Simulation summary

A Hf atom (bonded to 6 O at 2.08 to 2.38 Å; 3.9 Å from the defect's centre; 2.8 Å into the monoclinic HfO2(010) from the electrode's outer plane) at H on O's site (1.8 Å into the monoclinic HfO2(010) from the electrode's outer plane) in a stack of Mo(110)/m-HfO$_2$(010)/Mo(110) MIM stack was studied in r2SCAN ΔSCF (remark: atoms' shifts narrowly missed their lab check; one small model of the interface; atoms move off their sites; without the defect, a final state screened by an electron from the metal, up to 1 eV under the poorly screened one; a final state screened by an electron from the metal, up to 1 eV under the poorly screened one; the frozen core made Hf's shifts 21% too large in test molecules), where its Hf 4f BE shift vs. the same atom without the defect equals -0.45 eV.
A Hf atom (bonded to 6 O at 1.90 to 2.42 Å; 2.1 Å from the defect's centre; 1.5 Å into the monoclinic HfO2 from the interface) at an O vacancy (charge 0; 3.4 Å into the monoclinic HfO2 from the interface) in a stack of monoclinic HfO2(001) on amorphous SiO2 was studied in PBEsol ΔSCF on HSE06 geometries (remark: atoms' shifts narrowly missed their lab check; one small model of the interface; the frozen core made Hf's shifts 21% too large in test molecules), where its Hf 4f BE shift vs. the same atom without the defect equals -0.73 eV, its Hf 4f initial-state shift referenced to the same atom without the defect equals -0.32 eV and its final-state term of ΔE$_B$(Hf 4f) relative to the same atom in the defect-free model equals -0.41 eV.
Within r2SCAN ΔSCF on HSE06 geometries, a Hf atom (bonded to 6 O at 2.00 to 2.33 Å; 2.2 Å from the defect's centre; at the interface) at an O vacancy (charge +2; 0.1 Å into the amorphous HfO2 from the interface) in a stack of amorphous HfO$_2$ film on amorphous In$_3$GaZn$_2$O$_8$ (remark: atoms' shifts narrowly missed their lab check; one small model of the interface; includes a wider rearrangement of the stack; atoms move off their sites; the frozen core made Hf's shifts 21% too large in test molecules) is found to have a core-level shift (CLS) of Hf 4f from its mean binding energy inside the pristine (defect-free) amorphous HfO$_2$ of 0.28 eV.
Within PBEsol ΔSCF on HSE06 geometries, a Hf atom (bonded to 6 O at 1.99 to 2.15 Å; 3.7 Å from the defect's centre; 3.3 Å into the amorphous Hf0.5Zr0.5O2 from the interface) at interstitial H (charge +1; 4.6 Å into the amorphous Hf0.5Zr0.5O2 from the interface) in a stack of amorphous Hf0.5Zr0.5O2 on amorphous SiO2 (remark: atoms' shifts narrowly missed their lab check; one small model of the interface; the frozen core made Hf's shifts 21% too large in test molecules) is found to have a core-level shift (CLS) of Hf 4f from its mean binding energy inside the pristine (defect-free) amorphous Hf$_{0.5}$Zr$_{0.5}$O$_2$ of -0.06 eV, an initial-state contribution to the Hf 4f core-level shift relative to the mean line position inside defect-free amorphous Hf$_{0.5}$Zr$_{0.5}$O$_2$ of -0.15 eV and a screening contribution to the Hf 4f binding-energy shift with respect to the average inside the a-Hf$_{0.5}$Zr$_{0.5}$O$_2$ without the defect of 0.09 eV.
The $\mathrm{Mg_{Si}}$–$\mathrm{Hf_{Si}}$ complex in beta-trisilicon tetranitride (charge 0, atom: Hf with 5 N at 1.87 to 2.86 Å, part of the defect) was studied in HSE06 ΔSCF on r2SCAN geometries (remark: such values missed their lab check, which had only other elements; the frozen core may make Hf's shifts 10 to 20% too large), where its Hf 4f BE shift referenced to the hafnium-on-silicon defect with charge 0 equals -0.21 eV.
Within r2SCAN ΔSCF on HSE06+D3(BJ) geometries, a Hf atom (bonded to 6 O at 1.95 to 2.69 Å; 2.5 Å from the defect's centre; 2.5 Å into the amorphous HfO2 from the interface) at an O vacancy (charge +2; 1.1 Å into the amorphous HfO2 from the interface) in a stack of amorphous HfO$_2$ on single-layer MoS$_2$ (remark: atoms' shifts narrowly missed their lab check; one small model of the interface; the defect has rebonded away from its first site; the frozen core made Hf's shifts 21% too large in test molecules) is found to have a Hf 4f BE shift vs. the same atom without the defect of 0.89 eV.
A Hf atom (bonded to 5 O at 1.99 to 2.29 Å and 1 Si at 3.15 Å; 3.2 Å from the defect's centre; 2.3 Å into the amorphous HfO2 from the interface) at a Si dangling bond (backed by three Si) (charge -1; 0.3 Å into the Si from the interface) in a stack of (001)Si/HfO$_2$ structure was studied in HSE06 ΔSCF (remark: atoms' shifts narrowly missed their lab check; one small model of the interface; the frozen core made Hf's shifts 21% too large in test molecules), where its Hf 4f BE shift vs. the same atom without the defect equals -0.33 eV.
A Hf atom (bonded to 6 O at 2.02 to 2.34 Å and 1 C at 2.23 Å; bonded to the added C; 3.1 Å into the monoclinic HfO2(010) from the electrode's outer plane) at C on O's site (1.5 Å outside the electrode's outer plane) in a stack of monoclinic HfO2(010) between W(110) electrodes with 5.6 more O per nm² was studied in r2SCAN ΔSCF (remark: atoms' shifts narrowly missed their lab check; one small model of the interface; without the defect, a final state screened by an electron from the metal, up to 1 eV under the poorly screened one; the frozen core made Hf's shifts 21% too large in test molecules), where its Hf 4f BE shift vs. the same atom without the defect equals -0.55 eV.
A Hf atom (bonded to 7 O at 2.04 to 2.67 Å; 3.4 Å from the defect's centre; 2.3 Å into the amorphous HfO2 from the SiO2/HfO2 interface nearest the channel's upper face) at an O vacancy (charge +2; 3.5 Å into the amorphous HfO2 from the SiO2/HfO2 interface nearest the channel's upper face) in a stack of HfO$_2$-on-SiO$_2$ dielectric stack on the (110) surface of silicon was studied in r2SCAN ΔSCF on HSE06 geometries (remark: atoms' shifts narrowly missed their lab check; one small model of the interface; includes a wider rearrangement of the stack; atoms move off their sites; the defect has rebonded away from its first site; without the defect, a final state kept from drawing electrons into an empty level; a final state kept from drawing electrons into an empty level; the frozen core made Hf's shifts 21% too large in test molecules), where its Hf 4f BE shift vs. the same atom without the defect equals 0.72 eV.
Within PBEsol ΔSCF on r2SCAN geometries, the $\mathrm{Hf_{La}}$–$\mathrm{Hf_{La}}$ complex in hexagonal lanthanum(III) oxide (P-3m1) (charge 0, on the O site with 4 La at 2.37 to 2.45 Å, atom: Hf with 5 O at 2.06 to 2.13 Å, part of the defect) (remark: such values missed their lab check, which had only other elements; the frozen core may make Hf's shifts 10 to 20% too large) is found to have a Hf 4f BE shift referenced to the hafnium-on-lanthanum defect with charge +1 of -0.94 eV.
Ge on Al's site next to Hf on Al's site in wurtzite AlN (P63mc) (charge -2, atom: Hf with 4 N at 2.01 to 2.29 Å and 1 Ge at 2.47 Å, part of the defect) was studied in PBEsol ΔSCF on r2SCAN geometries (remark: such values missed their lab check, which had only other elements; the frozen core may make Hf's shifts 10 to 20% too large), where its Hf 4f BE shift referenced to the hafnium-on-aluminum defect with charge +1 equals -3.24 eV.
Within LAK ΔSCF on r2SCAN geometries, a Hf atom (bonded to 1 H at 2.00 Å and 6 O at 2.06 to 2.48 Å; bonded to the added H; 2.7 Å into the orthorhombic Hf0.5Zr0.5O2 from the electrode's outer plane that the polarization points away from) at interstitial H (1.8 Å into the orthorhombic Hf0.5Zr0.5O2 from the electrode's outer plane that the polarization points away from) in a stack of TiN(111)/o-Hf$_{0.5}$Zr$_{0.5}$O$_2$/TiN(111) capacitor (remark: atoms' shifts narrowly missed their lab check; one small model of the interface; the stack's own moments are left out; without the defect, a final state screened by an electron from the metal, up to 1 eV under the poorly screened one; a final state screened by an electron from the metal, up to 1 eV under the poorly screened one; the frozen core made Hf's shifts 21% too large in test molecules) is found to have a Hf 4f BE shift vs. the same atom without the defect of 0.07 eV.
A Hf atom (bonded to 6 O at 1.92 to 2.41 Å; 2.5 Å from the defect's centre; 0.6 Å into the amorphous HfO2 from the interface) at an O vacancy with added NH (charge +6; 1.6 Å into the amorphous InGaZn4O7 from the interface) in a stack of amorphous HfO2 on amorphous InGaZn4O7 was studied in HSE06 ΔSCF (remark: atoms' shifts narrowly missed their lab check; one small model of the interface; includes a wider rearrangement of the stack; an unsure alignment; atoms move off their sites; the passivant doesn't stay bonded at the defect; the frozen core made Hf's shifts 21% too large in test molecules), where its Hf 4f BE shift vs. the same atom without the defect equals 0.45 eV.
Within r2SCAN ΔSCF, the $\mathrm{Vac_{O}}$–$\mathrm{Sn_{Hf}}$ complex in monoclinic hafnium dioxide (P2$_1$/c) (charge -2, on the O site with 3 Hf at 2.04 to 2.14 Å, atom: Hf with 6 O at 2.05 to 2.27 Å, 2.0 Å from the defect) (remark: such values missed their lab check, which had only other elements; the frozen core may make Hf's shifts 10 to 20% too large; less sure, as charge may have moved towards the hole) is found to have a Hf 4f core-level shift (CLS) referenced to the ideal bulk crystal of -0.85 eV and a final-state contribution to the Hf 4f core-level shift relative to the perfect crystal of -0.65 eV.